Computed values

aqueous-phase oxidation of Zn(OH)(H₂O)₂-SeH (a model cluster for ZnSe) with Br₂ at the Zn-Se bond, 3 further explicit waters, etchant at 1 mol/L, multistep oxidation
functional: PBE0-D3(BJ)/SMD//B3LYP-D4
remark: this method missed its lab check; in ωB97M-V/SMD it lies below a neighboring minimum, so is no barrier from that side; includes the metal's uptake of water; the metal may hold too few waters
Gibbs energy of the second transition state relative to the separated reactants (Zn-Se breaks and Br-Br breaks, 25 °C): -55.4 kJ/mol